Simulation summary

1. Mo₃Al [Pm-3n, No. 223], freestanding 0.6-nm-diameter nanowire oriented along the [111] direction, 16 atoms/cell, cell formula Al₄Mo₁₂: PBEsol on rescaled r²SCAN geometries (remark: functionals differ widely on its moments; its moments gain little, and may vanish with more k-points) electronic density of states at the Fermi energy, N(EF) 0.837 states/(eV atom)
2. molybdenum [Im-3m, No. 229], freestanding 0.45-nm-thick (110)-oriented thin film, thickness of 2 atomic planes: r2SCAN electronic density of states at the Fermi energy, N(EF) 0.917 states/(eV atom)
3. pentatitanium trisilicide [P6₃/mcm, No. 193], titanium atoms randomly occupying silicon lattice sites, Si-site fraction 17%, overall site fraction 6.2/100: r²SCAN on PBEsol geometries electronic density of states at the Fermi energy, N(EF) 0.74 states/(eV atom)
4. molybdenum disilicide [I4/mmm, No. 139], phosphorus atoms randomly occupying silicon lattice sites, Si-site fraction 18%, overall site fraction 12.2/100: r²SCAN on PBEsol geometries electronic density of states at the Fermi energy, N(EF) 0.24 states/(eV atom)
5. W [Im-3m], free-standing 1.19 nm thick (111) film, 13 atomic layers: PBEsol on rescaled r²SCAN geometries electronic density of states at the Fermi energy, N(EF) 0.489 states/(eV atom)
6. tantalum nitride [P-6m2, No. 187], freestanding 2.16-nm-thick (0001)-oriented thin film, 15-layer slab, Ta-terminated on both sides: RPBE on rescaled r²SCAN geometries (remark: functionals differ widely on its moments) electronic density of states at the Fermi energy, N(EF) 0.240 states/(eV atom)
7. niobium [Im-3m, No. 229], freestanding 1.15-nm-thick (111)-oriented thin film, thickness of 12 atomic planes: PBEsol + non-self-consistent spin-orbit coupling on rescaled r²SCAN geometries (remark: functionals differ widely on its moments) electronic density of states at the Fermi energy, N(EF) 1.10 states/(eV atom)
8. ruthenium monosilicide [Pm-3m, No. 221], freestanding 0.73-nm-thick (100)-oriented thin film, 5-layer slab, Si-terminated on both sides: r2SCAN (remark: magnetic here, unlike the bulk, perhaps spuriously) electronic density of states at the Fermi energy, N(EF) 0.384 states/(eV atom)